We ran SevenNet-l3i5 (machine-learned potential) on Hf$_3$SnO$_8$ (Pmm2, #25) and found that its formation energy from the elements is -2.99 eV/atom.
We ran WC on Fe (Fm-3m) (remark: doubtful: it includes the strain energy of another functional's geometry) and found that its E − E$_{bcc}$ is 49.48 meV/atom.